Q: What does r2SCAN give for a Ga atom (bonded to 5 O; 3.96 Å from the defect) at an O vacancy holding one H (charge +1; as H on metal; the missing O was bonded to 2 In, 1 Ga and 1 Zn; nearest metals Ga at 1.7 Å, In at 2.4 Å, Zn at 2.6 Å, In at 2.8 Å and Zn at 3.2 Å) in non-crystalline InGaZnO<sub>4</sub> (remark: such values missed their lab check; a learned potential made the glass)?
A: The C_Q (e²qQ/h) of ⁷¹Ga is -6.7 MHz and the asymmetry parameter of the nuclear quadrupole interaction is 0.64.

Q: What does r2SCAN give for a Ga atom (bonded to 4 O; 3.00 Å from the defect) at interstitial H (charge -1; as H on metal; nearest metals In at 1.7 Å, Zn at 2.3 Å, Ga at 3.0 Å, In at 3.4 Å and In at 3.4 Å) in amorphous In-Ga-Zn oxide (In:Ga:Zn = 2:1:1) (remark: such values missed their lab check; a learned potential made the glass; usually not the lowest form at this charge)?
A: The C_Q (e²qQ/h) of ⁷¹Ga is 13.1 MHz and the asymmetry parameter of the nuclear quadrupole interaction is 0.85.